First-principles data

## bare Cu(111) slab, surface Cu atom (bonded to H and 9 Cu; level with the adsorbate-free surface's top heavy atom; one of 2 alike) beside the adsorbed product of the step SiH4 → SiH3* + H*, surface coverage 1.14 nm⁻²
r²SCAN on r²SCAN+rVV10 geometries results
remark: the product may have lower forms
Cu Bader charge (ground state): 0.07 e
Bader charge of Cu with the core hole (hole charge included): 0.56 e